Calculated properties

MnNbS4 (C2/m)
functional: r²SCAN+rVV10
remark: metallic, and in good metals electrons carry most of the heat
ratio of bulk modulus to shear modulus: 1.48
longitudinal acoustic velocity: 4.23 km/s
transverse elastic wave velocity vt: 2.52 km/s
mean acoustic wave velocity: 2.79 km/s
TD: 309 K
lower limit of lattice thermal conductivity: 0.71 W/m-K

MgV2O4 (C2/c)
functional: r²SCAN+U shifted to the HSE06 gap
long-wavelength index of refraction: 2.11
high-frequency relative permittivity: 4.47
refractive index at a wavelength of 589 nm: 2.24
long-wavelength refractive-index anisotropy: 0.173
birefringence value (Δn) at λ = 589 nm: 0.270
Abbe number (νd): 8.2

rhombohedral Ca₃Ni₆SiB₂ (R3̄m)
functional: r²SCAN
Ca 3d PDOS at EF (states/eV/Ca atom): 0.25
Ni 3d PDOS at EF (states/eV/Ni atom): 0.39
Si 3p PDOS at EF (states/eV/Si atom): 0.31
B 2p PDOS at EF (states/eV/B atom): 0.31

high-temperature cubic Ni₃Sn
functional: r²SCAN
L* value: 76
a* coordinate in CIELAB color space: 0.00
b* (CIELAB color): 11
CIELAB chroma C*: 11

tetragonal ScZr₄Co₅ (P4/mmm)
functional: r²SCAN
shortest Zr–Co distance: 2.72 angstrom
shortest Sc–Co distance: 2.80 angstrom

rhombohedral Li₄PmHo₃Te₈ (R3̄m)
functional: r²SCAN+rVV10
formation energy: -1.52 eV per atom

monoclinic CdSbP (C2)
functional: r²SCAN+rVV10
average QTAIM atomic volume of Cd: 22.9 Å3
average QTAIM atomic volume of Sb: 31.6 Å3
average QTAIM atomic volume of P: 24.2 Å3

TiFe14Al (Cmmm)
functional: r²SCAN
average Bader charge of Ti: 1.22 e
average Bader charge of Fe: -0.18 e
average Bader charge of Al: 1.24 e

cubic YScRuIr (F4̄3m)
functional: r²SCAN
number of electrons in occupied 5d states per Ir atom: 8.1
centroid of the occupied Ir 5d PDOS (EF = 0): -2.53 eV

Tl2Ba3I8 (C2/m)
functional: r²SCAN+rVV10
atomic volume: 50.7 Å³/atom

orthorhombic Ag₂Au₇In₂ (Immm)
functional: r²SCAN
C11: 128 GPa
C12: 115 GPa
C13: 106 GPa
C22: 137 GPa
C23: 101 GPa
C33: 142 GPa

monoclinic Cs₂NdSmSe₄ (P2/m)
functional: r²SCAN+rVV10 shifted to the HSE06 gap
remark: 4f levels left out
theoretical absorption onset energy minus bandgap: 0.53 eV
threshold energy for direct absorption of 10 per micrometer: 3.21 eV
direct-transition absorption coefficient α(589 nm): 0.00 per μm
photovoltaic efficiency limit of a 0.5 μm film from direct optical transitions: 3.0 %

rhombohedral Zr₂V₃Mn (R3̄m)
functional: r²SCAN
Curie point temperature: 620 K
mean-field ordering temperature: 1160 K
Weiss constant θ: -1710 K
bandwidth of the spin-wave dispersion: 569 meV

Na4TiO4 (P-1)
functional: r²SCAN
C24: 8.3 GPa
C25: 0.3 GPa
C26: 3.0 GPa
C34: 3.0 GPa
C35: -9.1 GPa
C36: 2.6 GPa

La3Au2 (P4/mbm)
functional: r²SCAN
average QTAIM atomic volume of La: 27.1 Å3
average QTAIM atomic volume of Au: 32.4 Å3

monoclinic FeRu₂Ir₃ (P2₁/m)
functional: r²SCAN
bare plasma frequency ωpl: 3.48 eV
root-mean-square Fermi velocity: 2.57 ×10⁵ m/s
product of resistivity and mean free path: 11.7 ×10⁻¹⁶ Ω m²
smallest principal plasma frequency: 3.07 eV
maximum Drude plasma frequency: 3.90 eV
ρλ product along the best axis: 9.39 ×10⁻¹⁶ Ω m²

tetragonal Tl₄HgCl₄ (I4/m)
functional: r²SCAN+rVV10
shortest Tl–Cl distance: 2.97 angstrom
shortest Tl–Hg distance: 3.27 angstrom

Mg5Rh4Ga2 (P-1)
functional: r²SCAN
small-sphere absorption in water over the 400–700 nm range: 19 μm²/μm³
small-sphere absorption in water over the 700–1350 nm range: 5.4 μm²/μm³

cubic HfCu₄In (F4̄3m)
functional: r²SCAN
number of electrons in occupied 5p states per In atom: 2.9
centroid of the occupied In 5p PDOS (EF = 0): -3.92 eV

rhombohedral Sn₂TeSe₂ (R3̄m)
functional: r²SCAN+rVV10
theoretical band gap with SOC: 0.00 eV

monoclinic PtTlH₄ (C2/c)
functional: r²SCAN
Pt 5d PDOS at EF (states/eV/Pt atom): 0.071
Tl 6s PDOS at EF (states/eV/Tl atom): 0.008
Tl 6p PDOS at EF (states/eV/Tl atom): 0.078
H 1s PDOS at EF (states/eV/H atom): 0.021

hexagonal Sc₃Cu₃GeSi₂ (P6̄2m)
functional: r²SCAN
worst-axis ρ0λ: 66.0 ×10⁻¹⁶ Ω m²

orthorhombic NbNi₆Sb (Pmm2)
functional: r²SCAN
real dielectric function ε1(633 nm): 3.6
Im(ε) at 633 nm: 30

TbIr2Si2 (P4/nmm)
functional: r²SCAN
width of the photon-energy range with hyperbolic dispersion: 0.00 eV
avg. Im ε_inter for λ from 800 to 2500 nm: 31